First-principles data

Crystal  Symmetry  Functional  ab-plane ρ × λ [10⁻¹⁶ Ω m²]  out-of-plane (c-axis) ρλ product [10⁻¹⁶ Ω m²]  Poisson's ratio νH in the Hill approximation  Longitudinal wave speed cL in a polycrystal [km s⁻¹]  Isotropic aggregate VS [km s⁻¹]  θD from elastic constants [K]
PtCdAgZn  P4mm  GGA-PBEsol  10.91  10.22  0.378  3.556  1.576  208.9